monoclinic KRbLaYTe2S2 (P2/m) by MACE-MPA-0 (machine-learned potential) (remark: doubtful: the cell and its end members may not have kept one structure) → mixing energy relative to KRbLaYTe4 and KRbLaYS4 in the P2/m structure 42.51 meV atom⁻¹